Calculated properties

Q: What does HSE06 on r2SCAN geometries give for an O atom (bonded to 1 In, 1 Ga and 2 Zn at 1.93 to 2.13 Å) in amorphous multicomponent oxide with In, Ga and Zn cations in a mole ratio of 4:1:1 (sample 4, generated by quenching, no defect introduced) (remark: such values missed their lab check; a learned potential made the glass)?
A: The quadrupole coupling C_Q of ¹⁷O is 2.37 MHz.

Q: What does HSE06 on r2SCAN geometries give for interstitial Ru in amorphous Ta2O5 (charge state +3, E_F at midgap, averaged over the lowest-energy site of each cell) (remark: not checked against measurements; a learned potential made the glass)?
A: The solution energy (against a free Ru atom) is -5.18 eV.

Q: What does ωB97X-D3(BJ) give for gaseous RuF(OH)⁻ (quartet, anion of: fluoro(hydroxo)ruthenium)?
A: The Hirshfeld charge on the Ru atom is -0.12 e, the Hirshfeld charge on the F atom is -0.46 e, the Hirshfeld charge on the hydroxo ligand is -0.42 e, the Hirshfeld spin population on the Ru atom is 2.75, the Hirshfeld spin population on the F atom is 0.12 and the Hirshfeld spin population on the hydroxo ligand is 0.14.

Task: estimate the r2SCAN meta-GGA result for C15 NbBe2.
Answer: lattice constant a 6.528 Å
In the lab, NbBe2 (Fd-3m) shows a = 6.535 Å (MgCu2 type).

Task: estimate the B2GP-PLYP-D3(BJ)//ωB97X-D3(BJ) result for the gas-phase dissociation RhMeF → RhMe + F (remark: not checked against measurements; a ground state's spin is unsure).
Answer: bond dissociation energy at 0 K 3.78 eV

Task: estimate the r2SCAN ΔSCF on r2SCAN+rVV10 geometries result for a Si atom (in H8NSi3; bonded to 3 H and N; one of 2 alike) of the adsorbed product of the step O-H* + SiH3(NSi2H6) → O-SiH2(NSi2H6)* + H2 on amorphous SiO2 with 4.1 OH per nm² (coverage 0.69 per nm²) (remark: its lab check passed, but had no case like this; one small patch, and a learned potential made the glass; the surface is metastable, as it has a lower form; the product may have lower forms).
Answer: core-level Si 2p3/2 binding energy (from the vacuum level of the adsorbate-free surface, calibrated to one measured line) 106.65 eV, core-level Si 2p3/2 binding-energy shift (relative to the substrate's own line) -2.21 eV, initial-state part of the Si 2p3/2 shift (relative to the substrate's own line) -1.98 eV and final-state (screening) part of the Si 2p3/2 shift (relative to the substrate's own line) -0.23 eV

Q: What does r2SCAN meta-GGA give for H at an interstitial site in a-Ga2O3 (electron chemical potential at the CBM, ½H2 as the reservoir) (remark: a learned potential made the glass; not checked against measurements)?
A: The standard deviation over sites of the formation energy (charge +1) is 0.18 eV, the standard deviation over sites of the formation energy (charge -1) is 0.35 eV and the standard deviation over sites of the formation energy (charge -1, counting only the hydride at -1) is 0.36 eV.

Task: estimate the harmonic transition-state theory on r2SCAN+rVV10//rev-vdW-DF2 result for the Cl-transfer step from adsorbed BHCl to the Ru(0001) surface, BHCl* → BH* + Cl* (remark: the same calculation in rev-vdW-DF2 missed its lab check on barriers).
Answer: log10 of the forward rate constant in s⁻¹ (200 °C) 8.8, log10 of the forward rate constant in s⁻¹ (300 °C) 9.5, log10 of the forward rate constant in s⁻¹ (400 °C) 10.0 and log10 of the backward rate constant in s⁻¹ (300 °C, per site at unit coverages) 4.6

Q: What does ωB97X-D3(BJ) give for gaseous Mo(vinyl)F5⁺ (doublet, rearranged, cation of: pentafluoro(vinyl)molybdenum)?
A: The Hirshfeld charge on the Mo atom is 1.20 e, the least positive Hirshfeld charge on one F atom is -0.13 e, the most positive Hirshfeld charge on one F atom is -0.03 e, the Hirshfeld spin population on the Mo atom is 0.78, the lowest Hirshfeld spin population on one F atom is 0.01 and the highest Hirshfeld spin population on one F atom is 0.09.

Task: estimate the r2SCAN + transition-state theory with r2SCAN vibrations result for the point defect Vac_Al in Al2La [Fd-3m, No. 227] (remark: this method missed its lab check on diffusion in compounds).
Answer: log10 of the defect's own diffusion coefficient in cm²/s at 300 °C -10.1

Q: What does ωB97M-V//r2SCAN+rVV10 give for GaMe3 adsorbed on Si(100)-(2×1), with one Cl on each dimer atom (coverage 0.85 per nm², intact) (remark: not checked against measurements; at best metastable, as a reacted form is lower in r2SCAN+rVV10)?
A: The adsorption energy (negative if bound) is -0.40 eV.

Q: What does DD-r2SCAN give for B on Ga's site next to a vacancy of Ga in wurtzite GaN [P63mc] (net spin 2 μB at charge +1 and 3 μB at charge 0) (remark: the same atoms are lower as another defect; may be a broken-symmetry spin state; the spin is unsure; such values missed their lab check)?
A: The emission width at 0 K (electron capture at charge +1) is 0.31 eV.

Task: estimate the BEEF-vdW on rev-vdW-DF2 geometries result for an ordered monolayer of the phosphonic acid C8H19O3P (R-PO(OH)2 → RPO3H* + ½ H2, R = octyl) on bare Mo(110) (4.77 molecules per nm², 1 per cell) (remark: not checked against measurements).
Answer: reaction energy per molecule (from the uncoated surface and the gas, negative if favourable) -2.76 eV and work function of the uncoated surface 4.79 eV

Task: estimate the DFT-LDA result for polar orthorhombic Hf0.5Zr0.5O2 (space group Pca2_1) with 6.25% of the cations replaced by La and 6.25% by P (stress-free, one Hf14Zr14La2P2O64 SQS, monodomain, 1 = long axis, 3 = polarization direction with fluorite as the nonpolar reference) (remark: not checked against measurements; the polar phase is strongly distorted; a more distorted form of the stress-free polar phase is lower; uncertain, as one strain is very soft).
Answer: piezoelectric constant d31 11.3 pm/V, piezoelectric constant d32 -17.1 pm/V, piezoelectric constant d15 11.2 pm/V and piezoelectric constant d24 8.8 pm/V

Task: estimate the harmonic transition-state theory on rev-vdW-DF2 result for the reaction CH3CHOH* → CH2CHOH* + H* on W(110) (remark: this method missed its lab check on barriers).
Answer: log10 of the forward rate constant in s⁻¹ (200 °C) 10.2, log10 of the forward rate constant in s⁻¹ (300 °C) 10.6, log10 of the forward rate constant in s⁻¹ (400 °C) 10.9 and log10 of the backward rate constant in s⁻¹ (300 °C, per site at unit coverages) 4.2

Q: What does r2SCAN+rVV10 give for CH2 adsorbed at the fluorinated (0001) face of α-Al2O3, 15.3 bridging F per square nanometre (molecular adsorption, coverage 0.73 nm⁻²) (remark: not checked against measurements; at best metastable, as a reacted form is lower in r2SCAN+rVV10; a bond of the surface opens)?
A: The adsorption energy (negative if bound) is -0.13 eV.

Task: estimate the DFT (PBEsol) result for a Bi adatom on Ag(111) (remark: the same calculation in r2SCAN+rVV10 missed its lab check on barriers).
Answer: hopping diffusion barrier in the easiest direction 0.062 eV

Task: estimate the ωB97M-V//ωB97X-D3(BJ) result for gaseous MoF3Cl2⁻ (anion of: dichlorotrifluoromolybdenum).
Answer: ground-state spin multiplicity 3

Q: What does r2SCAN+rVV10 give for a shorted capacitor of wurtzite Al0.75Sc0.25N (0001) between Ni(111) electrodes (8 cation planes thick, ordered alloy with zigzag chains of the rarer cation, fcc Ni strained to fit the film, abrupt single-domain model) (remark: not checked against measurements)?
A: The out-of-plane electric field in the film (negative if it opposes the polarization) is 1.6 MV/cm.

Q: What does HSE06 on r2SCAN geometries give for Bi-substituted InAs (F-43m, As-site dopant fraction 6.25%, dopant concentration 1.1×10²¹ cm⁻³) (regular array of uncharged dopant atoms, r2SCAN+rVV10-optimized cell of the undoped host, spin-orbit effects omitted) (remark: not checked against measurements)?
A: The shift of the valence band edge on doping (aligned at the host's cores) is 0.123 eV, the spectral weight kept by the valence band edge is 93 %, the share of the valence band edge on Bi is 11 %, the shift of the conduction band edge on doping (aligned at the host's cores) is 0.048 eV, the spectral weight kept by the conduction band edge is 98 % and the share of the conduction band edge on Bi is 2.6 %.

Task: estimate the RPBE//rev-vdW-DF2 result for SiH4 adsorbed on Rh(111) precovered with 1.9 acac per nm² (1.57 nm² cell, acac: acetylacetonate) (remark: the same calculation in rev-vdW-DF2 missed its lab check on clean surfaces; an adsorbed state may be short-lived; it may split as it lands).
Answer: adsorption energy (negative if bound) 0.37 eV

Q: What does DFT (PBEsol) give for nickel monosilicide [Pnma, No. 62] (MnP prototype, b < a < c setting, isotropic in-plane tensile strain in (001), perpendicular direction free to relax) (remark: the structure may change to another form before the highest stress; not well converged with the k-mesh, so an early peak may not be real)?
A: The mean in-plane true stress (at 15.2% biaxial strain) is 15.2 GPa, the mean in-plane true stress (at 15.5% biaxial strain) is 13.4 GPa and the mean in-plane true stress (at 16% biaxial strain) is 12.4 GPa.

Task: estimate the PBE0-D3(BJ)//ωB97X-D3(BJ) result for B(OH)⁺ formation from gas-phase BF(OH) (e⁻ + BF(OH) → B(OH)⁺ + F + 2e⁻) (remark: not checked against measurements).
Answer: thermochemical threshold energy at 0 K 14.73 eV

Task: estimate the DFT (PBEsol) result for a 5-atom iridium nucleus on the clean AlN(10-10) surface (unreacted on the surface) (remark: the same calculation in r2SCAN+rVV10 missed its lab check; a larger cell may hold a lower, longer shape).
Answer: energy of the heaped or upright form less the flat-lying form -0.33 eV